First-principles data

In experiments on CdO (Fm-3m), the mean surface energy is 0.5 J/m² (rough surface enthalpy from heat of dissolution of powder, heat of solution calorimetry). With MACE-MPA-0 (machine-learned potential), we obtain for the (110) surface of CdO (space group F-43m) (5.4 Å film) a surface energy of 0.75 J m-2. Calculations on the (001) surface of BaAg2TiSe4 (space group I222) (12.6 Å film) with PBEsol yield a theoretical band gap of 0.72 eV. With PBEsol, we obtain for Fe2CoNi (space group P4/mmm) a cell parameter a of 3.563 Å and a c-axis lattice parameter of 3.398 Å. Calculations on a (110) slab of chalcopyrite CaGeN2 (film thickness 5.7 Å) with HSE06@PBE yield an ionisation energy of 5.20 eV. Calculations on a Cs(K) center in monoclinic K2SnCl6 (sublattice concentration 1/8) with PBEsol yield a cell parameter a of 7.095 Å, a unit-cell edge length b of 7.174 Å, a c-axis lattice parameter of 12.27 Å, a mean distance between the dopant and its 8 nearest neighbours of 3.494 Å and a relative change in volume per atom of 1.174 %. Calculations on a (100) slab of Cr1 Si4 W1 (space group C2/m) (film thickness 15.3 Å) with PBE (remark: doubtful) yield a vacuum work function of 4.44 eV. With PBEsol, we obtain for TiGe3O8 (space group P3m1) a volume per atom of 21.7 Å^3/atom. With PBE, we obtain for a (110) slab of zinc blende SnGe (H-passivated thin film, t = 11.0 Å) a slab thickness between the outermost non-H nuclei of 8.674 Å and a closest contact distance among atoms other than hydrogen of 2.657 Å.